Simulation summary

Cu$_{2}$PI in P$\bar{6}$m2, hexagonal, at 1.5 GPa by rev-vdW-DF2 → density of states within about 0.4 eV of the Fermi level 0.379 states/eV per atom
tungsten molybdenum carbide WMo$_{6}$C$_{7}$ in P$\bar{6}$m2, hexagonal, at 2 GPa by PBE → density of states within about 0.4 eV of the Fermi level 0.219 states/eV per atom
ruthenium molybdenum silicide RuMoSi$_{4}$ in Cmme, orthorhombic by LDA → density of states within about 0.4 eV of the Fermi level 0.186 states/eV per atom
intermetallic Ti$_{2}$NbWCo$_{8}$ in Pmm2, orthorhombic, +2% (010) biaxial strain by PBE → density of states within about 0.4 eV of the Fermi level 1.506 states/eV per atom, spin polarisation near the Fermi level -10.82 %, largest spin moment on one atom 0.486 μB
Mo6CaS8 in R-3, +1.6% uniaxial strain along [0001] by GFN1-xTB (tight binding) → density of states within about 0.4 eV of the Fermi level 0.557 states/eV per atom, energy relative to the unstrained cell 2.035 meV/atom, uniaxial stress, positive in tension 2.268 GPa
Fe$_{4}$MnB$_{2}$P in I4/mcm, tetragonal, -3% (100) biaxial strain by PBEsol → density of states within about 0.4 eV of the Fermi level 0.894 states/eV per atom, spin polarisation near the Fermi level -20.79 %, largest spin moment on one atom 1.732 μB, energy relative to the unstrained cell 18.86 meV/atom, mean in-plane stress, positive in tension -10.40 GPa
molybdenum carbide MoC in P3m1, trigonal, ε$_{biax}$ = +3% in the (0001) plane, all other strains zero by LDA (remark: doubtful: the average over energy may be far from the value at the Fermi level itself, and can even change the other way) → density of states within about 0.4 eV of the Fermi level 0.465 states/eV per atom
Co9Ag2Cu in Pm, +3% shear strain between [100] and [010] by PBEsol → density of states within about 0.4 eV of the Fermi level 0.966 states/eV per atom, spin polarisation near the Fermi level -61.01 %, largest spin moment on one atom 1.681 μB, energy relative to the unstrained cell 2.457 meV/atom, shear stress 2.228 GPa
TiMoN in C2/c by r²SCAN → density of states within about 0.4 eV of the Fermi level 0.541 states/eV per atom
ScMnSi in P-62m, no spin by r²SCAN (remark: doubtful) → density of states within about 0.4 eV of the Fermi level 1.000 states/eV per atom
orthorhombic Mo3ReS8 in Pmm2, orthorhombic by PBE+D3(BJ) → density of states within about 0.4 eV of the Fermi level 0.241 states/eV per atom
intermetallic FePt$_{2}$Ni in Cmmm, orthorhombic, ε$_{biax}$ = +2% in the (001) plane, all other strains zero by PBEsol → density of states within about 0.4 eV of the Fermi level 1.219 states/eV per atom, largest spin moment on one atom 3.016 μB, mean in-plane stress, positive in tension 9.972 GPa